{"formula": "Mo(111) on a CaMg2Sb2(0001) substrate", "xc": "r²SCAN+rVV10 with HSE06 band edges", "remark": "this method failed a lab check: a barrier's change between two metals on one substrate", "n-type SBH [eV]": 0.19, "p-type SBH [eV]": 0.99}
{"formula": "interface between Mo(110) and MgO(001)", "xc": "r²SCAN+rVV10 with HSE06 band edges", "n-type SBH [eV]": 2.90}
{"formula": "TaTe4(100) on a hexagonal CdS(11-20) substrate", "xc": "r²SCAN+rVV10 with HSE06 band edges", "remark": "this method failed a lab check: a barrier's change between two metals on one substrate", "n-type SBH [eV]": 0.59, "p-type SBH [eV]": 1.60}
{"formula": "YGa6 contact to GaN(000-1)", "xc": "r²SCAN with HSE06 band edges", "remark": "this method failed its lab check", "n-type SBH [eV]": 0.28, "p-type SBH [eV]": 2.88}
{"formula": "NbSi2 on GaAs(001)", "xc": "r²SCAN with HSE06 band edges", "remark": "this method failed a lab check: a barrier's change between two contacts on one III–V crystal; this method failed a lab check: a barrier's change between two nitrides or other such compounds on Si or Ge", "n-type SBH [eV]": 0.53, "p-type SBH [eV]": 0.70}
{"formula": "K(100) on an Ag2ZnSnS4(001) substrate", "xc": "r²SCAN+rVV10 with HSE06 band edges", "remark": "this method failed a lab check: a barrier's change between two metals on one substrate", "n-type SBH [eV]": 0.17, "p-type SBH [eV]": 1.16}
{"formula": "NbSi2 on CdTe(001)", "xc": "r²SCAN with HSE06 band edges", "remark": "this method failed a lab check: a barrier's change between two contacts on one III–V crystal; this method failed a lab check: a barrier's change between two nitrides or other such compounds on Si or Ge", "n-type SBH [eV]": 0.52, "p-type SBH [eV]": 0.72}
{"formula": "MoAl5 contact to GaN(0001)", "xc": "r²SCAN with HSE06 band edges", "remark": "this method failed its lab check", "n-type SBH [eV]": 0.84, "p-type SBH [eV]": 2.31}